Simulation summary

* chalcopyrite BeSnAs2 (I-42d): phonons at Γ and the response to a field (r2SCAN+rVV10) low-frequency dielectric constant used as input to AMSET 13.2, effective polar-mode energy Epo 28 meV
* wurtzstannite Cu2GeHgS4, temperature: 300, bands: hse06, carriers: holes, doping: 19: phonons at Γ and the response to a field (r2SCAN) low-frequency dielectric constant used as input to AMSET 14.1, effective polar-mode energy Epo 20 meV
* cubic FNa3Te (No. 221), temperature: 900, bands: hse06, carriers: electrons, doping: 19: phonons at Γ and the response to a field (r2SCAN+rVV10) low-frequency dielectric constant used as input to AMSET 8.8, effective polar-mode energy Epo 30 meV
* trigonal ordered Mg0.5Cd0.5Se0.5S0.5 (No. 156): phonons at Γ and the response to a field (r2SCAN) low-frequency dielectric constant used as input to AMSET 7.9, effective polar-mode energy Epo 36 meV
* orthorhombic AlKSb4 (No. 62), temperature: 600, bands: hse06, carriers: electrons, doping: 19: phonons at Γ and the response to a field (r2SCAN+rVV10) low-frequency dielectric constant used as input to AMSET 13.0, effective polar-mode energy Epo 17 meV
* Sc2GeTe4 (C2/m), temperature: 300, carriers: electrons, doping: 19: phonons at Γ and the response to a field (r2SCAN+rVV10) low-frequency dielectric constant used as input to AMSET 47.9, effective polar-mode energy Epo 20 meV
* SrAg2GeSe4 (I222): phonons at Γ and the response to a field (r2SCAN) low-frequency dielectric constant used as input to AMSET 14.3, effective polar-mode energy Epo 15 meV
* orthorhombic ordered MgSn0.5Ge0.5N2 (No. 31): phonons at Γ and the response to a field (r2SCAN) low-frequency dielectric constant used as input to AMSET 9.2, effective polar-mode energy Epo 86 meV